| compound | system | theory | remark | segregation energy at the most stable site, relative to a substitutional site in bulk Cu (negative = favorable segregation) [eV] |
|---|---|---|---|---|
| Pd at the Σ19 (331) symmetric tilt boundary about the [1$\bar{1}$0] axis in fcc Cu | Γ = 1/1.11 atoms/nm² | RPBE | the same calculation in r2SCAN missed its lab check | -0.14 |